[r²SCAN] ordered Hf0.5Zr0.5N in #166, -1.5% biaxial strain in the (0001) plane: calculated band-gap energy = 0.00 eV
[r²SCAN] 51R-silicon carbide, +1.5% biaxial strain in the (0001) plane: ε_⊥ (normal to the (0001) plane) = -0.250 %